Simulation summary

With PBEsol, we obtain for B substituting for C (site 2 of 2) in Si3CGe2 (space group Cm) (1 in 6) a ΔE_sub of -0.7 eV. Calculations on Cs2ClBr(10-10) (space group #166) (8.9 Å film) with PBE yield an E_vac − E_CBM of 1.9 eV.